Formula; Space group; Case; Functional; Remark; Result
monoclinic Ti5CN4; C2/m; neutral titanium vacancy (next to 2 C and 4 N), 30 atoms/cell; r²SCAN; -; density of states within about 0.4 eV of the Fermi level 0.287 states/eV per atom
AgAu; R-3m; Cu substituting for Ag, 1 in 16; GGA-PBEsol; -; density of states within about 0.4 eV of the Fermi level 0.287 states/eV per atom
MoVSSe3; P3m1; neutral Se vacancy (site 3 of 3), 24-atom cell; DFT-LDA; -; "density of states within about 0.4 eV of the Fermi level 0.425 states/eV per atom; spin polarisation near the Fermi level -15.28 %; net spin moment of the cell 2.647 μB; largest spin moment on one atom 0.688 μB"
monoclinic Zr2Ta5C7; C2/m; -; r²SCAN; -; density of states within about 0.4 eV of the Fermi level 0.273 states/eV per atom
rhombohedral In6GaSb7; R3m; -; r²SCAN; doubtful; density of states within about 0.4 eV of the Fermi level 0.033 states/eV per atom
Ni2Ge; Pnma; -; GGA-PBEsol; -; density of states within about 0.4 eV of the Fermi level 0.501 states/eV per atom
tetragonal tungsten silicide; -; -; DFT-LDA; -; density of states within about 0.4 eV of the Fermi level 0.127 states/eV per atom
monoclinic Ti8Si7Ge; P2/m; neutral silicon vacancy (site 2 of 5), 32 atoms/cell; r²SCAN; -; density of states within about 0.4 eV of the Fermi level 0.614 states/eV per atom
WC-type MoN; P-6m2; -; GGA-PBE; -; density of states within about 0.4 eV of the Fermi level 0.565 states/eV per atom
Ti4GeSi7; C2; Hf substituting for Ti (next to 10 Si), 25% Hf; BLYP; -; density of states within about 0.4 eV of the Fermi level 0.364 states/eV per atom
tetragonal Sr2Co2O5; P4/mmm; neutral strontium vacancy, 36 atoms/cell; SCAN; doubtful; "density of states within about 0.4 eV of the Fermi level 0.370 states/eV per atom; spin polarisation near the Fermi level -75.17 %"
NiSi2; Fm-3m; Cu substituting for Ni, 1 in 8; r²SCAN; -; density of states within about 0.4 eV of the Fermi level 0.287 states/eV per atom
hexagonal TiReSi; P-62m; neutral silicon vacancy (6-fold site), 27 atoms/cell; r2SCAN+D3(BJ)-ATM; -; density of states within about 0.4 eV of the Fermi level 0.523 states/eV per atom
orthorhombic SrSn4; Cmcm; -; r²SCAN; -; density of states within about 0.4 eV of the Fermi level 0.446 states/eV per atom
trigonal PdTeSe; P3m1; -; WC; -; density of states within about 0.4 eV of the Fermi level 0.438 states/eV per atom
tetragonal Si3C2Ge; I-4m2; phosphorus-for-germanium substitution, 1-in-5 replacement; DFT-LDA; -; density of states within about 0.4 eV of the Fermi level 0.138 states/eV per atom
trigonal HfW5N6; P-31m; neutral hydrogen interstitial, 36 atoms/cell; GGA-PBE; -; density of states within about 0.4 eV of the Fermi level 0.406 states/eV per atom
rammelsbergite (nickel diarsenide); -; palladium-for-nickel substitution, 1-in-8 replacement; rSCAN; -; density of states within about 0.4 eV of the Fermi level 0.339 states/eV per atom
monoclinic zirconium disilicide (ZrSi2); P21/m; -; GGA-PBEsol; -; density of states within about 0.4 eV of the Fermi level 0.244 states/eV per atom
monoclinic Sn5Si7; Cm; arsenic-for-silicon substitution (site 2 of 7), dopant: As, 14.3%; GGA-PBE; -; density of states within about 0.4 eV of the Fermi level 0.252 states/eV per atom
NiAl3; Cmmm; neutral Al vacancy (next to 10 Al and 2 Ni), 32-atom cell; GGA-PBEsol; -; density of states within about 0.4 eV of the Fermi level 0.436 states/eV per atom
orthorhombic Hf3Zr3Al2N2; Amm2; gallium-for-aluminum substitution (site 1 of 2), dopant: Ga, 16.7%; GGA-PBE; -; density of states within about 0.4 eV of the Fermi level 0.521 states/eV per atom
monoclinic TaNbGa6; C2/m; -; GGA-PBE; -; density of states within about 0.4 eV of the Fermi level 0.229 states/eV per atom
trigonal Ta2Nb3CN4; P3m1; -; GGA-PBEsol; -; density of states within about 0.4 eV of the Fermi level 0.289 states/eV per atom
TaW; Pm-3m; neutral W vacancy, 32-atom cell; GGA-PBE; -; density of states within about 0.4 eV of the Fermi level 0.777 states/eV per atom
orthorhombic Lu3Pt3InSn2; Amm2; -; LDA (VWN); -; density of states within about 0.4 eV of the Fermi level 0.430 states/eV per atom
infinite-layer CaCuO2; -; -; GGA-PBE; -; density of states within about 0.4 eV of the Fermi level 0.174 states/eV per atom
β-Mn-type Mo3Al2C; -; boron-for-carbon substitution, 1-in-4 replacement; GGA-PBE; -; density of states within about 0.4 eV of the Fermi level 0.629 states/eV per atom
trigonal SnSi7; P3m1; neutral silicon vacancy (site 6 of 7), 32 atoms/cell; GGA-PBE; -; density of states within about 0.4 eV of the Fermi level 0.165 states/eV per atom
trigonal GaAl5PAs5; P3m1; neutral phosphorus on the aluminum site (site 2 of 5), 36 atoms/cell; DFT-LDA; -; density of states within about 0.4 eV of the Fermi level 0.303 states/eV per atom
tetragonal PbGe3; P-4m2; antimony-for-lead substitution, 1-in-8 replacement; GGA-PBEsol; -; density of states within about 0.4 eV of the Fermi level 0.163 states/eV per atom
Ag6InSn; P4/mmm; Hg substituting for In, 1 in 4; WC; -; density of states within about 0.4 eV of the Fermi level 0.306 states/eV per atom